Calculated properties

r2SCAN+rVV10 run on Si0.5Ge0.5(100) surface with OH on the dimer Si and H on the dimer Ge, in a zigzag pattern along each row, band of the Si-O stretch of OH bonded to Si (mixed with the bend of OH bonded to Si; motion of the slab's own bonds; the lower in wavenumber of 2 such; 3 modes per cell) at the reacting site before the step O-H* + MoO2Cl2 → O-MoO2Cl* + HCl, A_cell = 1.2 nm² (remark: one random arrangement of the alloy) finished: harmonic frequency ω of the band's lowest-frequency mode = 792 cm^-1, harmonic wavenumber of the highest mode in the band = 813 cm^-1, harmonic vibrational frequency for an electric field normal to the surface = 812 cm^-1, harmonic frequency for in-plane polarization = 802 cm^-1
r2SCAN+rVV10 run on (001) facet of monoclinic ZrO2 hydroxylated to 7.5 bridging OH sites per nm², band of the antisymmetric C-H stretch of CH3 bonded to Si (6 modes per cell) at the reacting site after the step O-H* + SiMe3(NMe2) → O-SiMe3* + HNMe2, A_cell = 1.1 nm² (remark: such values missed their lab check in r2SCAN+rVV10; the product may have lower forms) finished: harmonic frequency ω of the band's lowest-frequency mode = 3079 cm^-1, harmonic wavenumber of the highest mode in the band = 3094 cm^-1, harmonic vibrational frequency for an electric field normal to the surface = 3086 cm^-1, harmonic frequency for in-plane polarization = 3091 cm^-1